* sapphire (Al₂O₃), C_Al-Hᵢ complex, defect charge +1, electron spin 1/2, point symmetry ~C1: PBEsol on HSE06 geometries (remark: this charge is never the stable one) net spin on all the Al atoms 0.06 electrons, net spin on all the C atoms 0.62 electrons, net spin on all the H atoms 0.01 electrons, net spin on all the O atoms 0.31 electrons
* AlN, N_Al, q = +3, S = 1/2, approximate Cs symmetry: DD-PBE0 on HSE06 geometries net spin on all the Al atoms 0.01 electrons, net spin on all the N atoms 0.99 electrons